First-principles data

Pd$_{2}$VAl (space group P4/mmm, #123) | DFT (r2SCAN) | volume 14.4 Å³/atom
BaPtAu$_{3}$ (space group P6$_{3}$/mmc, #194) | DFT (r2SCAN) | volume 23.2 Å³/atom
Pd$_{4}$InGa$_{3}$ (space group R3, #146) | DFT (r2SCAN) | volume 15.6 Å³/atom
Ag$_{2}$CdTiS$_{4}$ (space group I$\bar{4}$2m, #121) | DFT (r2SCAN) | volume 23.3 Å³/atom
AgBiSeF$_{2}$ (space group Cmcm, #63) | DFT (r2SCAN) | volume 21.7 Å³/atom
FrTlS (space group Pnma, #62) | r2SCAN+rVV10 | volume 36.3 Å³/atom
MgTiCoPt (space group F$\bar{4}$3m, #216) | DFT (r2SCAN) | volume 14.6 Å³/atom
TmPdGa (space group Pnma, #62) | DFT (r2SCAN) | volume 18.8 Å³/atom